[DFT-PBEsol] defect chalcopyrite ZnIn2Se4, biaxially strained by +1.5% in the (001) plane: strain energy Es = 1.790 meV per atom, half-trace of the in-plane stress tensor (compression negative) = 0.705 GPa
[DFT-PBE] MoS2, freestanding sheet, both in-plane lattice constants changed by +2% (remark: without LO-TO splitting): ω_max(Γ) = 448 cm-1
[SevenNet-0 (machine-learned potential)] KAlHf2O6 (space group P4/mmm) (remark: without LO-TO splitting): ω_max(Γ) = 803 cm-1
[DFT-PBE] ZrSiC2 (space group P63mc): electron effective mass m* = 0.22 m_e
[rSCAN] Li5TaO5 (space group C2/m) (remark: doubtful): electron effective mass m* = 0.96 m_e
[DFT-PBEsol] CaCdBiF (space group P4/nmm): E_form = -1.61 eV atom⁻¹
[SCAN] Mo3Fe3AlGe (space group Pm), biaxially strained by +2.4% in the (010) plane, cell otherwise fixed: net magnetization = 0.89 μB/atom
[DFT-PBEsol] In3BP4 (space group P-43m), at 0.5 GPa: computed band-gap energy = 0.45 eV
[MACE-MPA-0 (machine-learned potential)] SrPbTi2O6 (space group I4mm) (remark: without LO-TO splitting): ω_max(Γ) = 793 cm-1
[DFT-PBEsol] Al4SbP3 (space group P-43m): bulk modulus B0 = 76 GPa
[DFT-PBEsol] SnSiS2Se2 (space group C2), biaxially strained by +1.5% in the (001) plane: computed band-gap energy = 1.61 eV
[MACE-MPA-0 (machine-learned potential)] MoSnSi (space group P3212): E_form = 0.07 eV atom⁻¹
[DFT-PBE] KLiHfN2 (space group P-4m2): electron effective mass m* = 0.54 m_e
[DFT-r2SCAN] Pt3Zn3Sn2 (space group Pmm2), uniaxial [100] strain of +2%, laterally clamped: average nearest-neighbor distance ⟨dNN⟩ = 2.650 angstrom, shortest Sn–neighbor distance in the first coordination shell = 2.715 angstrom, maximum distance from Sn to its first-shell neighbors = 3.018 angstrom
[PET-OMat-S (machine-learned potential)] FeNi2Pt (space group Pmmm): E_form = -0.11 eV atom⁻¹
[optB88-vdW] Ge3Sb2Se3Te3 (space group C2/m) (remark: doubtful: it includes the strain energy of another functional's geometry): E_form = -0.11 eV atom⁻¹